Simulation summary

When Zn migration by the vacancy mechanism in NbN (space group P-6m2) (on N's site, paired with a vacancy of N, rich limits set by the pure elements or spontaneous vacancies, ignoring other compounds) is calculated with RPBE on r2SCAN geometries (remark: the same calculation in r2SCAN missed its lab check; diffusion in real samples may be far faster), the diffusion activation energy at the equilibrium vacancy concentration under Nb-rich conditions is 3.95 eV and the diffusion activation energy at the equilibrium vacancy concentration under N-rich conditions is 5.86 eV.